First-principles data

1. PtBr2 (space group P21/c): r²SCAN+SOC theoretical bandgap energy 1.52 eV
2. In2AlGaSbAs3 (space group Cm): HSE06 theoretical bandgap energy 0.53 eV
3. Hf2Ag intermetallic (space group I4/mmm, No. 139): HSE06 theoretical bandgap energy 0.00 eV
4. Ge3C (space group R-3m): rVV10 theoretical bandgap energy 0.00 eV
5. Bi2O2Se (space group I4/mmm, No. 139): HSE06 theoretical bandgap energy 1.13 eV
6. ZrPtZn (space group P-62m): HSE06 theoretical bandgap energy 0.00 eV
7. Mg3CuGa2Al3 (space group P-62m): vdW-DF3-opt1 theoretical bandgap energy 0.00 eV
8. BaAg2TiF8 (barium silver titanium fluoride) (space group P2/m, No. 10), -0.75% biaxial strain in the (100) plane: HSE06 theoretical bandgap energy 3.65 eV
9. InAlB2P4 (space group Pmm2, No. 25): r²SCANh theoretical bandgap energy 1.18 eV
10. WRh intermetallic (space group Pmma, No. 51): HISS theoretical bandgap energy 0.00 eV; vs measured: WRh (phase not stated): band gap = 0 eV (a metal, no gap)
11. In2Bi2Se5 (indium bismuth selenide) (space group P-3m1, No. 164), -4.5% biaxial strain in the (0001) plane: BEEF-vdW theoretical bandgap energy 0.00 eV
12. MgPb2SnSe4 (magnesium lead tin selenide) (space group C2/m, No. 12), at 1 GPa: M06-HF theoretical bandgap energy 4.61 eV
13. Nb2RuAg intermetallic (space group P4/mmm, No. 123): HSE06 theoretical bandgap energy 0.00 eV
14. NaAg3ZrSe4 (sodium silver zirconium selenide) (space group P-43m, No. 215): WC theoretical bandgap energy 1.06 eV
15. PbS2 (lead sulfide) (space group I4/mcm, No. 140), +1.2% uniaxial strain along [100]: HSE06 theoretical bandgap energy 0.54 eV
16. BaB2GeO6 (space group R-3, No. 148), +1.5% uniaxial strain along [0001], other dimensions held: HSE06 theoretical bandgap energy 6.10 eV
17. PtSe2 (space group R-3m), at 2 GPa: optB88-vdW theoretical bandgap energy 0.00 eV; vs measured: PtSe2 (1T, P-3m1): band gap = 0.62 eV (film, bilayer, scanning tunneling spectroscopy)
18. Tl2AsBi (space group I-42d, No. 122): HSE12s theoretical bandgap energy 0.00 eV
19. ZrPdIn intermetallic (space group Cmcm, No. 63): HSE06 theoretical bandgap energy 0.00 eV
20. Na3AlAs2 (sodium aluminum arsenide) (space group Ibam, No. 72): LDA theoretical bandgap energy 0.98 eV
21. BaTa2As2O11 (space group R-3m, No. 166), +2.4% biaxial strain in the (11-20) plane, other dimensions held: CAM-B3LYP theoretical bandgap energy 7.45 eV
22. BiAs2PS6 (space group Pm): HSE06+D3(BJ) theoretical bandgap energy 1.31 eV
23. HfTa2W3 intermetallic (space group Cmm2, No. 35): HISS+SOC theoretical bandgap energy 0.00 eV
24. Rb2CdHgSb2 (rubidium cadmium mercury antimonide) (space group P-6m2, No. 187): HSE03 theoretical bandgap energy 0.00 eV